First-principles data

Crystal  Symmetry  System  Functional  Remark  Result
cubic In2O3  -  F(i)-F(i) complex, charge -1, spin 1/2, about C1 symmetry, nucleus: In with 6 O at 2.11 to 2.24 Å, 4.64 Å from the atom with the most spin  r2SCAN on HSE06 geometries  the sign means little, as η is near 1  ¹¹⁵In nuclear quadrupole coupling constant -97.2 MHz
GaInO4Zn  P2/m, No. 10  Sn(Ga)-O(i) complex, Ga and Zn ordered in rows, charge 0, spin 1/2, about C1 symmetry, nucleus: In with 6 O at 2.14 to 2.22 Å, 4.04 Å from the atom with the most spin  PBEsol on HSE06 geometries  this charge is never the stable one  ¹¹⁵In nuclear quadrupole coupling constant 155 MHz; spin-up minus spin-down electron count in the atom's Voronoi cell 0.002 electrons